## BaSr [P63/mmc], neutral N interstitial, 36-atom cell
r²SCAN results
largest host-atom relaxation distance: 0.385 Å

## Pt<sub>2</sub>NiAgCu<sub>8</sub> [P2/m], neutral interstitial C atom (C<sub>i</sub>), 24-atom supercell
r²SCAN results
largest host-atom relaxation distance: 0.161 Å

## Nb<sub>2</sub>Ti<sub>3</sub>C<sub>5</sub> [R-3m], neutral interstitial N atom (N<sub>i</sub>), 40-atom supercell
r²SCAN results
largest host-atom relaxation distance: 0.166 Å

## Cd<sub>5</sub>ZnTe<sub>6</sub> [Pm], neutral interstitial H atom (H<sub>i</sub>), 24-atom supercell
r²SCAN results
largest host-atom relaxation distance: 0.636 Å

## NaSr<sub>4</sub>B<sub>3</sub>N<sub>6</sub> [Im-3m], neutral B self-interstitial (B<sub>i</sub>), 28-atom supercell
r²SCAN results
largest host-atom relaxation distance: 0.808 Å

## LaAgSeTe [P2<sub>1</sub>/c], neutral Te-on-Se antisite defect (TeSe), 32-atom supercell
HSE results
largest host-atom relaxation distance: 0.144 Å

## In<sub>7</sub>As<sub>5</sub>Sb<sub>2</sub> [Immm], neutral As self-interstitial (As<sub>i</sub>), 28-atom supercell
r²SCAN results
largest host-atom relaxation distance: 2.355 Å

## NaAg<sub>2</sub>BiBr<sub>6</sub> [R3], neutral interstitial O atom (O<sub>i</sub>), 30-atom supercell
r²SCAN results
largest host-atom relaxation distance: 2.552 Å

## Sr<sub>2</sub>Pd<sub>3</sub>InSn<sub>4</sub> [P-4m2], neutral In self-interstitial (In<sub>i</sub>), 30-atom supercell
r²SCAN results
largest host-atom relaxation distance: 2.549 Å

## InAl<sub>5</sub>P<sub>6</sub> [C222], neutral interstitial Cu atom (Cu<sub>i</sub>), 24-atom supercell
r²SCAN results
largest host-atom relaxation distance: 0.065 Å

## Hf<sub>5</sub>Zn<sub>3</sub> [P4/mmm], neutral Hf vacancy (VHf) (14-fold site), 32-atom supercell
r²SCAN results
largest host-atom relaxation distance: 0.284 Å

## Ca<sub>4</sub>MgSn<sub>3</sub> [C2/c], neutral interstitial N atom (N<sub>i</sub>), 32-atom supercell
GGA-PBEsol results
largest host-atom relaxation distance: 0.127 Å

## WMo<sub>3</sub>S<sub>6</sub>Te<sub>2</sub> [Pm], neutral Te self-interstitial (Te<sub>i</sub>), 24-atom supercell
r²SCAN+rVV10 results
remark: doubtful: the cells may differ in a second way, such as a distortion that only some of them made, so their differences needn't come from the stated change
largest host-atom relaxation distance: 1.056 Å

## CuInGa<sub>4</sub>Se<sub>8</sub> [P-42m], neutral interstitial H atom (H<sub>i</sub>), 28-atom supercell
r²SCAN results
largest host-atom relaxation distance: 0.211 Å

## Ta<sub>3</sub>TiC<sub>3</sub>Si [Cm], neutral interstitial H atom (H<sub>i</sub>), 24-atom supercell
GGA-PBEsol results
largest host-atom relaxation distance: 0.323 Å

## AuCu3-type LaSn<sub>3</sub>, neutral Sn self-interstitial (Sn<sub>i</sub>), 32-atom supercell
GGA-PBEsol results
largest host-atom relaxation distance: 0.598 Å

## La5Pb3S [P63/mcm], neutral N interstitial, 36-atom cell
r²SCAN results
largest host-atom relaxation distance: 0.198 Å

## Al<sub>2</sub>PAs [P1], neutral interstitial H atom (H<sub>i</sub>), 32-atom supercell
r²SCAN results
largest host-atom relaxation distance: 0.548 Å

## Ba<sub>2</sub>GaBi<sub>5</sub> [I4mm], neutral interstitial N atom (N<sub>i</sub>), 32-atom supercell
GGA-PBEsol results
largest host-atom relaxation distance: 1.135 Å

## RhPO<sub>5</sub> [C2/c], neutral P self-interstitial (P<sub>i</sub>), 28-atom supercell
r²SCAN results
largest host-atom relaxation distance: 0.899 Å

## KFeCr<sub>2</sub>O<sub>8</sub> [C2/m], neutral Cr self-interstitial (Cr<sub>i</sub>), 36-atom supercell
r²SCAN results
remark: not the ground state
largest host-atom relaxation distance: 0.673 Å

## Ga2Al4N5P [P3m1], neutral N interstitial, 36-atom cell
r²SCAN results
largest host-atom relaxation distance: 0.945 Å

## BaAu6Si8 [R-3], neutral Si interstitial, 30-atom cell
r²SCAN results
largest host-atom relaxation distance: 0.695 Å

## Pb<sub>2</sub>CdSSe<sub>2</sub> [Imm2], neutral Cd self-interstitial (Cd<sub>i</sub>), 30-atom supercell
r²SCAN results
largest host-atom relaxation distance: 1.503 Å

## Ga<sub>3</sub>Al<sub>2</sub>As<sub>3</sub>Sb<sub>2</sub> [Imm2], neutral As self-interstitial (As<sub>i</sub>), 30-atom supercell
r²SCAN results
largest host-atom relaxation distance: 1.138 Å

## Ga<sub>2</sub>Al<sub>3</sub>As<sub>4</sub>Sb [Imm2], neutral interstitial F atom (F<sub>i</sub>), 30-atom supercell
r²SCAN results
largest host-atom relaxation distance: 0.408 Å

## Pb<sub>4</sub>SnTe<sub>5</sub> [Immm], neutral interstitial Cu atom (Cu<sub>i</sub>), 30-atom supercell
r²SCAN results
largest host-atom relaxation distance: 0.256 Å

## SrW<sub>2</sub>O<sub>6</sub> [C2/m], neutral O vacancy (VO) (site 1 of 2), 27-atom supercell
HSE results
largest host-atom relaxation distance: 0.156 Å

## Pb<sub>4</sub>Sn<sub>3</sub>S<sub>5</sub>Se<sub>2</sub> [Cm], neutral interstitial Li atom (Li<sub>i</sub>), 42-atom supercell
r²SCAN results
largest host-atom relaxation distance: 0.374 Å

## CaLaCo<sub>4</sub>P<sub>4</sub> [P4/mmm], neutral interstitial B atom (B<sub>i</sub>), 40-atom supercell
r²SCAN results
largest host-atom relaxation distance: 0.146 Å

## In<sub>3</sub>Sn<sub>3</sub>Se<sub>8</sub> [R-3m], neutral interstitial He atom (He<sub>i</sub>), 28-atom supercell
r²SCAN results
largest host-atom relaxation distance: 0.039 Å

## Y<sub>2</sub>PdAg [P4/mmm], neutral interstitial C atom (C<sub>i</sub>), 32-atom supercell
r²SCAN results
largest host-atom relaxation distance: 0.347 Å